First-principles data

At the DFT (PBE) level, HgNi$_3$C (Pm$\bar{3}$m) shows a density of states within about 0.2 eV of the Fermi level of 0.812 states/eV per atom, a shear modulus (Hill average) of 58.88 GPa, a Young's modulus (Hill average) of 160.0 GPa, an elastic constant C11 of 299.2 GPa, an elastic constant C12 of 134.2 GPa and an elastic constant C44 of 46.84 GPa.